compound, case, functional, remark, log10 of the zero-point-corrected forward rate per second (at 125 °C), log10 of the zero-point-corrected forward rate per second (at 400 °C), log10 of the zero-point-corrected reverse rate per second (at 125 °C), log10 of the zero-point-corrected reverse rate per second (at 400 °C)
a Si dangling bond (backed by three O) near the interface of SiO2 on Si0.75Ge0.25(110) strained to Si, "4.3 Å into the amorphous SiO2 from interface 2, total charge 0, reaction: Si-F + H2O → Si-OH + HF", r2SCAN+rVV10 + transition-state theory with a kT/h prefactor, one path at one site in one model; not checked against measurements, -1.9, 4.4, 4.5, 8.2
a Ge dangling bond (backed by two Ge and one O) near the interface of GeO2 on Ge(001), "0.9 Å into the Ge from interface 1, total charge 0, reaction: Ge-F + H2O → Ge-OH + HF", HSE06 + transition-state theory with a kT/h prefactor, "one path at one site in one model; more than one step, with one saddle converged; not checked against measurements", 3.4, 7.5, 4.2, 8.0